Simulation summary

[PBE0-D3(BJ) on r2SCAN+rVV10 geometries] OH-containing amorphous SiO₂ (OH/Si molar ratio 1/6, cell composition Si₃₆O₇₅H₆), reaction Si-OH + H2O → Si-OH + H2O of one molecule with one Si-OH bond, at one 1.62 Å bond picked as typical, with the attacked Si bonded to 4 O, and the leaving O to 1 H and 1 Si at an angle of 118° to the bond (remark: not checked against measurements; the glass is a bond-switching model): ΔE(free molecule + empty glass → pre-reaction complex) = -0.46 eV
[PBE0-D3(BJ)//ωB97X-D3(BJ)] post-reaction complex of the ligand exchange Al(C₂H₅)₃ + Si₂H₆ → AlH(C₂H₅)₂ + CH₃CH₂SiH₂SiH₃ in the gas phase, singlet (remark: not checked against measurements): H − H(separated reactants) at 298 K = -38.3 kJ/mol